First-principles data

DFT-r2SCAN run on MgGa₂SiAs₄ (I-42m, tetragonal), self-trapped hole polaron (remark: no self-trapped carrier was found) finished: trapping energy = 0.00 eV
DFT-r2SCAN run on InAlO₃ (P6₃/mmc, hexagonal), self-localized electron (remark: no self-trapped carrier was found) finished: trapping energy = 0.00 eV
DFT-r2SCAN run on InNbO₄ (indium niobate) (P2/c, monoclinic), self-localized electron finished: trapping energy = 0.21 eV, level below conduction band = 0.78 eV, distortion energy = 0.57 eV
DFT-r2SCAN run on beta-sodium gallate, self-trapped hole polaron finished: trapping energy = 0.68 eV, level above valence band = 1.86 eV, distortion energy = 1.18 eV
r2SCAN+rVV10 run on YCuTe2 (P3m1), self-trapped hole (remark: no self-trapped carrier was found) finished: trapping energy = 0.00 eV
DFT-r2SCAN run on ZnAl₁₀O₁₆ (R3m, rhombohedral), self-trapped hole polaron finished: trapping energy = 0.95 eV, level above valence band = 2.32 eV, distortion energy = 1.37 eV, hopping barrier = 0.31 eV
DFT-r2SCAN run on Na₂Li(NH₂)₃ (P4₂/m, tetragonal), self-localized electron (remark: no self-trapped carrier was found) finished: trapping energy = 0.00 eV
r2SCAN+rVV10 run on vacancy-ordered double perovskite cesium tellurium iodide, self-trapped hole polaron finished: trapping energy = 0.07 eV, level above valence band = 0.60 eV, distortion energy = 0.53 eV